Computed values

Calculations on the MoTeS/HfS2 vdW heterojunction with r²SCAN+rVV10 yield a binding energy of 15.60 meV/Å², a spacing of 3.331 Å and an interface dipole of 0.006 eV.
With r²SCAN+rVV10, we obtain for CdPSe3 on GeSe a binding energy of 16.81 meV/Å², a spacing of 3.377 Å and an interface dipole of -0.05 eV.
Calculations on MoSi2N4 on MoTe2 with r²SCAN+rVV10 yield a binding energy of 18.73 meV/Å², a spacing of 3.625 Å and an interface dipole of -0.144 eV.
Calculations on the PtTe2/MoTe2 vdW heterojunction with r²SCAN+rVV10 yield a binding energy of 15.61 meV/Å², a spacing of 3.832 Å and an interface dipole of 0.114 eV.